Relaxed structures from a DFT study of these cases:
- a layer of atomic N on the stepped Ru(10-15) surface; 9.9 N atoms/nm²
- subsurface interstitial N under the stepped Ru(10-15) surface
- inward diffusion of N at the stepped Ru(10-15) surface
- outward diffusion of N at the stepped Ru(10-15) surface
- the transition state for diffusion of N into the stepped Ru(10-15) surface

They can include metastable forms, forms that only their symmetry keeps from distorting, and reference structures, such as a clean host or a free molecule. Many lattices were held, and may come from another functional. Learned potentials proposed many of the starting structures, and made any amorphous part.

A slab (10 N and 78 Ru atoms), relaxed in rev-vdW-DF2 with the first 21 atoms held:
88
Lattice="12.5576 0 0 -0.8766 8.0795 0 0 0 23.3" pbc="T T F"
Ru 1.042 0.113 5.5
Ru 0.75 2.806 5.5
Ru 0.458 5.499 5.5
Ru 6.737 2.093 5.634
Ru 6.444 4.787 5.634
Ru 6.152 7.48 5.634
Ru 11.262 1.222 6.303
Ru 10.97 3.915 6.303
Ru 10.678 6.608 6.303
Ru 4.691 0.509 6.437
Ru 4.399 3.202 6.437
Ru 4.107 5.895 6.437
Ru 8.925 2.331 7.106
Ru 8.632 5.024 7.106
Ru 8.34 7.717 7.106
Ru 2.354 1.618 7.24
Ru 2.061 4.311 7.24
Ru 1.769 7.004 7.24
Ru 6.879 0.746 7.909
Ru 6.587 3.439 7.909
Ru 6.295 6.133 7.909
Ru 0.295 0.034 7.945
Ru 0.008 2.721 7.946
Ru -0.291 5.416 7.943
Ru 4.531 1.854 8.67
Ru 4.242 4.54 8.665
Ru 3.946 7.243 8.652
Ru 10.521 1.145 8.785
Ru 10.235 3.833 8.788
Ru 9.95 6.531 8.793
Ru 2.487 0.268 9.508
Ru 2.201 2.961 9.519
Ru 1.894 5.653 9.492
Ru 8.199 2.249 9.595
Ru 7.905 4.951 9.601
Ru 7.608 7.635 9.599
Ru 0.147 1.373 10.246
Ru -0.147 4.078 10.221
Ru -0.428 6.761 10.226
Ru 6.118 0.657 10.426
Ru 5.829 3.358 10.437
Ru 5.533 6.059 10.408
Ru 10.392 2.497 11.106
Ru 10.095 5.182 11.07
Ru 9.79 7.885 11.07
Ru 3.788 1.771 11.223
Ru 3.505 4.479 11.209
Ru 3.217 7.154 11.208
Ru 8.027 3.624 11.792
Ru 8.332 0.93 11.861
Ru 7.715 6.295 11.858
Ru 1.166 5.574 12.027
Ru 1.762 0.194 12.055
Ru 1.464 2.87 12.066
Ru 6.049 2.044 12.723
Ru 5.729 4.699 12.707
Ru 5.417 7.403 12.683
Ru 11.998 1.31 12.798
Ru 11.72 3.974 12.824
Ru 11.397 6.695 12.829
Ru 3.941 0.432 13.53
Ru 3.651 3.095 13.524
Ru 3.28 5.801 13.526
Ru 9.36 5.177 13.557
Ru 9.101 7.717 13.585
N 7.758 1.745 13.653
Ru 9.757 2.415 13.737
Ru 1.336 4.252 14.284
Ru 7.075 6.229 14.345
Ru 1.011 6.898 14.275
Ru 1.747 1.529 14.417
Ru 7.52 3.575 14.674
N 3.661 1.764 15.016
N 9.586 3.974 15.041
N 10.117 0.859 15.122
Ru 11.439 5.301 15.119
Ru 11.181 8.027 15.135
Ru 8.064 0.696 15.232
Ru 11.89 2.625 15.189
Ru 4.816 7.355 15.23
Ru 5.122 4.605 15.251
Ru 5.557 1.926 15.461
N 3.709 5.853 15.518
N -0.082 6.768 15.822
N 0.581 1.385 15.928
N 0.302 4.13 15.855
N 6.346 3.581 16.249
N 6.554 0.529 16.395

A slab (10 N and 78 Ru atoms), relaxed in rev-vdW-DF2 with the first 21 atoms held:
88
Lattice="12.5576 0 0 -0.8766 8.0795 0 0 0 23.3" pbc="T T F"
Ru 1.042 0.113 5.5
Ru 0.75 2.806 5.5
Ru 0.458 5.499 5.5
Ru 6.737 2.093 5.634
Ru 6.444 4.787 5.634
Ru 6.152 7.48 5.634
Ru 11.262 1.222 6.303
Ru 10.97 3.915 6.303
Ru 10.678 6.608 6.303
Ru 4.691 0.509 6.437
Ru 4.399 3.202 6.437
Ru 4.107 5.895 6.437
Ru 8.925 2.331 7.106
Ru 8.632 5.024 7.106
Ru 8.34 7.717 7.106
Ru 2.354 1.618 7.24
Ru 2.061 4.311 7.24
Ru 1.769 7.004 7.24
Ru 6.879 0.746 7.909
Ru 6.587 3.439 7.909
Ru 6.295 6.133 7.909
Ru 0.299 0.034 7.944
Ru 0.008 2.723 7.946
Ru -0.291 5.42 7.943
Ru 4.532 1.857 8.67
Ru 4.244 4.539 8.67
Ru 3.944 7.245 8.663
Ru 10.523 1.144 8.785
Ru 10.235 3.836 8.782
Ru 9.948 6.531 8.794
Ru 2.495 0.279 9.519
Ru 2.203 2.961 9.52
Ru 1.892 5.658 9.494
Ru 8.194 2.252 9.602
Ru 7.909 4.941 9.6
Ru 7.612 7.643 9.602
Ru 0.148 1.378 10.241
Ru -0.145 4.082 10.22
Ru -0.433 6.764 10.231
Ru 6.11 0.666 10.422
Ru 5.833 3.349 10.444
Ru 5.529 6.031 10.4
Ru 10.383 2.491 11.09
Ru 10.098 5.186 11.071
Ru 9.796 7.881 11.074
Ru 3.499 4.485 11.207
Ru 3.19 7.148 11.221
Ru 3.808 1.775 11.257
Ru 8.3 0.923 11.824
Ru 8.011 3.586 11.848
Ru 7.737 6.293 11.808
Ru 1.167 5.583 12.034
Ru 1.757 0.21 12.058
Ru 1.453 2.88 12.06
Ru 5.393 7.44 12.615
Ru 6.075 2.037 12.699
Ru 5.735 4.648 12.702
Ru 11.991 1.306 12.781
Ru 11.711 3.979 12.815
Ru 11.378 6.701 12.84
Ru 3.62 3.138 13.533
Ru 9.355 5.17 13.549
Ru 3.914 0.457 13.57
Ru 9.715 2.398 13.637
Ru 3.276 5.844 13.58
Ru 9.07 7.77 13.624
Ru 1.322 4.256 14.286
Ru 7.106 6.11 14.29
Ru 1.01 6.912 14.274
N 6.31 7.845 14.265
Ru 1.708 1.557 14.408
Ru 7.55 3.538 14.682
N 3.604 1.801 15.029
N 9.569 3.899 14.983
N 10.116 1.025 15.101
Ru 11.428 5.307 15.115
Ru 11.182 8.036 15.127
Ru 11.812 2.622 15.176
Ru 5.093 4.648 15.223
Ru 8.105 0.937 15.391
Ru 5.494 2.026 15.433
N 3.755 5.95 15.545
Ru 4.866 7.484 15.477
N 0.268 4.115 15.84
N -0.088 6.769 15.812
N 0.539 1.409 15.922
N 6.358 3.634 16.201
N 6.525 0.845 16.561

A slab (10 N and 78 Ru atoms), relaxed in rev-vdW-DF2 with the first 21 atoms held:
88
Lattice="12.5576 0 0 -0.8766 8.0795 0 0 0 23.3" pbc="T T F"
Ru 1.042 0.113 5.5
Ru 0.75 2.806 5.5
Ru 0.458 5.499 5.5
Ru 6.737 2.093 5.634
Ru 6.444 4.787 5.634
Ru 6.152 7.48 5.634
Ru 11.262 1.222 6.303
Ru 10.97 3.915 6.303
Ru 10.678 6.608 6.303
Ru 4.691 0.509 6.437
Ru 4.399 3.202 6.437
Ru 4.107 5.895 6.437
Ru 8.925 2.331 7.106
Ru 8.632 5.024 7.106
Ru 8.34 7.717 7.106
Ru 2.354 1.618 7.24
Ru 2.061 4.311 7.24
Ru 1.769 7.004 7.24
Ru 6.879 0.746 7.909
Ru 6.587 3.439 7.909
Ru 6.295 6.133 7.909
Ru 0.29 0.031 7.944
Ru 0.001 2.722 7.945
Ru -0.297 5.417 7.946
Ru 4.535 1.852 8.661
Ru 4.247 4.542 8.654
Ru 3.952 7.245 8.655
Ru 10.516 1.143 8.791
Ru 10.224 3.835 8.791
Ru 9.941 6.53 8.8
Ru 2.483 0.275 9.497
Ru 2.189 2.958 9.504
Ru 1.883 5.663 9.483
Ru 8.192 2.246 9.608
Ru 7.9 4.943 9.612
Ru 7.609 7.638 9.614
Ru 0.146 1.383 10.229
Ru -0.153 4.076 10.223
Ru -0.442 6.765 10.23
Ru 6.11 0.66 10.439
Ru 5.83 3.358 10.431
Ru 5.526 6.044 10.409
Ru 10.38 2.488 11.105
Ru 3.504 4.48 11.147
Ru 10.087 5.179 11.079
Ru 9.798 7.878 11.085
Ru 3.812 1.773 11.211
Ru 3.217 7.171 11.169
Ru 8.306 0.897 11.859
Ru 8.01 3.578 11.86
Ru 7.733 6.274 11.879
Ru 1.159 5.569 12.041
Ru 1.755 0.203 12.061
Ru 1.435 2.902 12.068
Ru 6.042 2.042 12.742
Ru 5.714 4.638 12.709
Ru 11.999 1.306 12.805
Ru 11.725 3.991 12.814
Ru 11.391 6.69 12.826
Ru 5.383 7.403 12.758
Ru 3.648 3.099 13.446
Ru 3.32 5.801 13.407
Ru 3.927 0.434 13.538
Ru 9.699 2.393 13.637
Ru 9.377 5.128 13.581
Ru 9.092 7.707 13.575
Ru 1.097 6.945 14.286
Ru 1.656 1.564 14.378
Ru 1.448 4.3 14.446
Ru 6.992 6.13 14.362
Ru 7.579 0.784 14.501
Ru 7.503 3.556 14.631
N 5.559 7.322 14.817
N 9.436 0.891 14.926
N 3.535 1.828 14.917
N 9.511 3.827 14.995
Ru 11.857 2.673 15.119
Ru 11.489 5.345 15.113
Ru 11.244 8.041 15.079
Ru 4.946 4.552 15.249
N 3.103 5.191 15.353
Ru 5.311 1.774 15.677
Ru 3.847 7.044 15.685
N -0.047 6.806 15.815
N 0.51 1.428 15.902
N 0.226 4.139 15.919
N 6.233 3.437 16.055
N 4.894 0.397 16.806

A slab (10 N and 78 Ru atoms), relaxed in rev-vdW-DF2 with the first 21 atoms held:
88
Lattice="12.5576 0 0 -0.8766 8.0795 0 0 0 23.3" pbc="T T F"
Ru 1.042 0.113 5.5
Ru 0.75 2.806 5.5
Ru 0.458 5.499 5.5
Ru 6.737 2.093 5.634
Ru 6.444 4.787 5.634
Ru 6.152 7.48 5.634
Ru 11.262 1.222 6.303
Ru 10.97 3.915 6.303
Ru 10.678 6.608 6.303
Ru 4.691 0.509 6.437
Ru 4.399 3.202 6.437
Ru 4.107 5.895 6.437
Ru 8.925 2.331 7.106
Ru 8.632 5.024 7.106
Ru 8.34 7.717 7.106
Ru 2.354 1.618 7.24
Ru 2.061 4.311 7.24
Ru 1.769 7.004 7.24
Ru 6.879 0.746 7.909
Ru 6.587 3.439 7.909
Ru 6.295 6.133 7.909
Ru 0.293 0.033 7.949
Ru -0.292 5.417 7.945
Ru 0.007 2.724 7.953
Ru 4.492 1.883 8.644
Ru 3.908 7.203 8.635
Ru 4.244 4.541 8.674
Ru 10.52 1.146 8.79
Ru 10.231 3.83 8.796
Ru 9.946 6.528 8.8
Ru 2.483 0.277 9.522
Ru 2.204 2.966 9.536
Ru 1.891 5.652 9.505
Ru 8.198 2.261 9.603
Ru 7.9 4.946 9.622
Ru 7.617 7.629 9.605
Ru 6.004 0.647 10.218
Ru -0.149 4.084 10.231
Ru -0.427 6.757 10.229
Ru 0.152 1.378 10.251
Ru 5.519 6.043 10.416
Ru 5.821 3.362 10.464
Ru 10.385 2.496 11.123
Ru 10.09 5.179 11.094
Ru 9.816 7.867 11.08
Ru 3.511 4.495 11.247
Ru 3.193 7.145 11.219
Ru 3.808 1.786 11.258
Ru 8.475 0.92 11.922
Ru 8.015 3.597 11.869
Ru 7.71 6.281 11.889
N 6.585 0.801 11.977
Ru 1.763 0.205 12.08
Ru 1.46 2.882 12.086
Ru 1.18 5.584 12.058
Ru 5.763 4.713 12.726
Ru 12.005 1.31 12.82
Ru 11.724 3.983 12.835
Ru 11.414 6.694 12.839
Ru 5.416 7.297 12.945
Ru 6.038 2.215 13.071
Ru 3.93 0.457 13.594
Ru 3.605 3.093 13.557
Ru 9.37 5.153 13.601
Ru 3.266 5.837 13.602
Ru 9.102 7.704 13.581
Ru 9.725 2.411 13.697
Ru 1.318 4.264 14.315
Ru 1.007 6.919 14.301
Ru 1.717 1.555 14.433
Ru 7.118 6.175 14.428
Ru 7.836 0.707 14.799
Ru 7.575 3.616 14.763
N 9.87 0.901 15.034
N 3.641 1.782 15.075
N 9.628 3.883 15.055
Ru 11.452 5.343 15.124
Ru 11.152 8.053 15.136
Ru 11.829 2.663 15.189
Ru 5.09 4.558 15.268
Ru 4.767 7.39 15.388
Ru 5.537 1.948 15.596
N 3.742 5.81 15.622
N -0.098 6.82 15.838
N 0.505 1.43 15.928
N 0.268 4.158 15.88
N 6.382 3.594 16.286
N 6.705 0.581 16.377

A slab (10 N and 78 Ru atoms), relaxed in rev-vdW-DF2 with the first 21 atoms held:
88
Lattice="12.5576 0 0 -0.8766 8.0795 0 0 0 23.3" pbc="T T F"
Ru 1.042 0.113 5.5
Ru 0.75 2.806 5.5
Ru 0.458 5.499 5.5
Ru 6.737 2.093 5.634
Ru 6.444 4.787 5.634
Ru 6.152 7.48 5.634
Ru 11.262 1.222 6.303
Ru 10.97 3.915 6.303
Ru 10.678 6.608 6.303
Ru 4.691 0.509 6.437
Ru 4.399 3.202 6.437
Ru 4.107 5.895 6.437
Ru 8.925 2.331 7.106
Ru 8.632 5.024 7.106
Ru 8.34 7.717 7.106
Ru 2.354 1.618 7.24
Ru 2.061 4.311 7.24
Ru 1.769 7.004 7.24
Ru 6.879 0.746 7.909
Ru 6.587 3.439 7.909
Ru 6.295 6.133 7.909
Ru 0.294 0.033 7.945
Ru 0.008 2.722 7.947
Ru -0.291 5.417 7.944
Ru 4.53 1.857 8.667
Ru 4.244 4.54 8.671
Ru 3.945 7.24 8.662
Ru 10.521 1.145 8.782
Ru 10.235 3.833 8.784
Ru 9.952 6.529 8.791
Ru 2.483 0.277 9.503
Ru 2.207 2.96 9.525
Ru 1.898 5.651 9.496
Ru 8.198 2.26 9.596
Ru 7.902 4.947 9.601
Ru 7.617 7.631 9.605
Ru 0.149 1.377 10.244
Ru -0.141 4.08 10.223
Ru -0.426 6.76 10.224
Ru 6.11 0.657 10.409
Ru 5.536 6.05 10.421
Ru 5.838 3.356 10.452
Ru 10.38 2.495 11.109
Ru 10.098 5.181 11.072
Ru 9.799 7.874 11.073
Ru 3.506 4.483 11.217
Ru 3.199 7.15 11.208
Ru 3.81 1.761 11.256
Ru 8.392 0.921 11.802
Ru 8.028 3.617 11.829
Ru 7.725 6.277 11.857
Ru 1.167 5.574 12.037
Ru 1.753 0.199 12.053
Ru 1.455 2.876 12.069
Ru 5.748 4.679 12.736
Ru 5.388 7.361 12.715
Ru 11.993 1.304 12.797
Ru 6.013 2.09 12.751
Ru 11.715 3.978 12.825
Ru 11.389 6.69 12.833
N 7.295 0.791 13.382
Ru 3.632 3.093 13.541
Ru 3.9 0.434 13.56
Ru 9.355 5.181 13.552
Ru 3.281 5.813 13.557
Ru 9.088 7.745 13.603
Ru 9.719 2.428 13.689
Ru 1.315 4.25 14.299
Ru 1.004 6.898 14.279
Ru 1.713 1.543 14.418
Ru 7.072 6.208 14.368
Ru 7.473 3.639 14.656
N 3.622 1.76 15.041
N 9.49 3.932 15.008
N 10.078 0.976 15.081
Ru 11.421 5.304 15.123
Ru 11.174 8.027 15.126
Ru 8.039 0.765 15.151
Ru 11.84 2.617 15.175
Ru 5.089 4.611 15.274
Ru 4.815 7.355 15.272
Ru 5.52 1.957 15.45
N 3.681 5.879 15.553
N -0.095 6.765 15.818
N 0.541 1.393 15.929
N 0.255 4.114 15.858
N 6.341 3.566 16.247
N 6.596 0.584 16.364

A slab (10 N and 78 Ru atoms), relaxed in rev-vdW-DF2 with the first 21 atoms held:
88
Lattice="12.5576 0 0 -0.8766 8.0795 0 0 0 23.3" pbc="T T F"
Ru 1.042 0.113 5.5
Ru 0.75 2.806 5.5
Ru 0.458 5.499 5.5
Ru 6.737 2.093 5.634
Ru 6.444 4.787 5.634
Ru 6.152 7.48 5.634
Ru 11.262 1.222 6.303
Ru 10.97 3.915 6.303
Ru 10.678 6.608 6.303
Ru 4.691 0.509 6.437
Ru 4.399 3.202 6.437
Ru 4.107 5.895 6.437
Ru 8.925 2.331 7.106
Ru 8.632 5.024 7.106
Ru 8.34 7.717 7.106
Ru 2.354 1.618 7.24
Ru 2.061 4.311 7.24
Ru 1.769 7.004 7.24
Ru 6.879 0.746 7.909
Ru 6.587 3.439 7.909
Ru 6.295 6.133 7.909
Ru 0.289 0.035 7.947
Ru -0.295 5.413 7.945
Ru 0.011 2.721 7.952
Ru 3.966 7.246 8.627
Ru 4.535 1.857 8.687
Ru 4.243 4.538 8.672
Ru 10.526 1.145 8.781
Ru 10.234 3.831 8.779
Ru 9.948 6.528 8.787
Ru 2.454 0.31 9.483
Ru 2.215 2.958 9.533
Ru 1.872 5.626 9.464
Ru 8.183 2.25 9.596
Ru 7.902 4.942 9.61
Ru 7.608 7.637 9.609
Ru 0.154 1.374 10.248
Ru -0.143 4.077 10.229
Ru -0.434 6.761 10.222
Ru 6.124 0.659 10.438
Ru 5.518 6.042 10.408
Ru 5.832 3.365 10.465
Ru 3.14 7.127 11.021
Ru 10.38 2.489 11.09
Ru 10.107 5.175 11.057
Ru 9.806 7.87 11.059
Ru 3.489 4.479 11.222
Ru 3.82 1.791 11.282
Ru 8.31 0.906 11.837
Ru 8.015 3.588 11.841
Ru 7.717 6.275 11.856
Ru 1.742 0.192 12.082
Ru 1.473 2.87 12.091
Ru 1.193 5.555 12.055
Ru 12.002 1.299 12.79
Ru 6.114 2.032 12.77
Ru 11.713 3.97 12.811
Ru 5.758 4.653 12.804
Ru 11.396 6.68 12.818
N 3.753 7.024 12.795
Ru 5.617 7.439 12.859
Ru 9.368 5.153 13.536
Ru 9.093 7.73 13.55
Ru 3.893 0.513 13.647
Ru 9.704 2.408 13.617
Ru 3.637 3.096 13.61
Ru 3.286 5.64 13.996
Ru 1.274 4.202 14.333
Ru 0.961 6.896 14.307
Ru 1.694 1.535 14.441
Ru 7.134 6.181 14.4
Ru 7.848 0.765 14.668
Ru 7.548 3.601 14.655
N 9.916 0.951 14.993
N 9.59 3.881 14.993
N 3.615 1.811 15.139
Ru 11.411 5.298 15.108
Ru 11.134 8.011 15.111
Ru 11.74 2.61 15.193
Ru 5.239 4.561 15.403
Ru 4.9 7.406 15.401
Ru 5.579 1.967 15.452
N 3.911 5.85 15.847
N -0.142 6.77 15.836
N 0.453 1.396 15.919
N 0.209 4.088 15.878
N 6.775 0.657 16.303
N 6.514 3.457 16.301

A slab (10 N and 78 Ru atoms), relaxed in rev-vdW-DF2 with the first 21 atoms held:
88
Lattice="12.5576 0 0 -0.8766 8.0795 0 0 0 23.3" pbc="T T F"
Ru 1.042 0.113 5.5
Ru 0.75 2.806 5.5
Ru 0.458 5.499 5.5
Ru 6.737 2.093 5.634
Ru 6.444 4.787 5.634
Ru 6.152 7.48 5.634
Ru 11.262 1.222 6.303
Ru 10.97 3.915 6.303
Ru 10.678 6.608 6.303
Ru 4.691 0.509 6.437
Ru 4.399 3.202 6.437
Ru 4.107 5.895 6.437
Ru 8.925 2.331 7.106
Ru 8.632 5.024 7.106
Ru 8.34 7.717 7.106
Ru 2.354 1.618 7.24
Ru 2.061 4.311 7.24
Ru 1.769 7.004 7.24
Ru 6.879 0.746 7.909
Ru 6.587 3.439 7.909
Ru 6.295 6.133 7.909
Ru 0.297 0.033 7.948
Ru 0.008 2.722 7.945
Ru -0.291 5.416 7.945
Ru 4.53 1.855 8.665
Ru 4.235 4.542 8.663
Ru 3.947 7.248 8.663
Ru 10.521 1.147 8.778
Ru 10.234 3.833 8.783
Ru 9.946 6.529 8.787
Ru 2.491 0.278 9.516
Ru 2.205 2.963 9.526
Ru 1.891 5.656 9.495
Ru 8.191 2.253 9.59
Ru 7.904 4.942 9.601
Ru 7.607 7.636 9.596
Ru 0.146 1.376 10.239
Ru -0.145 4.077 10.221
Ru -0.438 6.759 10.215
Ru 6.117 0.671 10.429
Ru 5.826 3.36 10.434
Ru 5.512 6.041 10.403
Ru 10.382 2.488 11.098
Ru 10.098 5.176 11.066
Ru 9.799 7.873 11.055
Ru 3.815 1.789 11.243
Ru 3.5 4.49 11.23
Ru 3.202 7.145 11.202
Ru 8.31 0.904 11.818
Ru 8.012 3.583 11.837
Ru 7.704 6.269 11.849
Ru 1.742 0.195 12.064
Ru 1.446 2.876 12.067
Ru 1.182 5.578 12.055
Ru 5.746 4.649 12.746
Ru 5.484 7.431 12.654
Ru 11.981 1.298 12.798
Ru 6.118 2.035 12.757
Ru 11.714 3.981 12.817
Ru 11.374 6.69 12.817
Ru 3.871 0.513 13.516
Ru 9.063 7.713 13.524
Ru 9.698 2.401 13.639
Ru 3.612 3.104 13.574
Ru 9.33 5.152 13.552
Ru 3.269 5.764 13.618
N 4.287 7.337 14.162
Ru 1.305 4.248 14.31
Ru 0.942 6.906 14.301
Ru 1.682 1.546 14.43
Ru 7.035 6.161 14.369
Ru 7.748 0.75 14.631
Ru 7.515 3.566 14.633
N 9.803 0.898 14.966
N 9.56 3.873 14.993
N 3.59 1.788 15.098
Ru 11.406 5.318 15.101
Ru 11.1 8.027 15.114
Ru 11.792 2.647 15.165
Ru 5.069 4.496 15.294
Ru 5.532 1.899 15.446
N 3.794 5.691 15.792
N -0.157 6.797 15.835
Ru 5.183 7.205 15.82
N 0.448 1.4 15.908
N 0.222 4.138 15.863
N 6.415 3.481 16.215
N 6.845 0.76 16.388
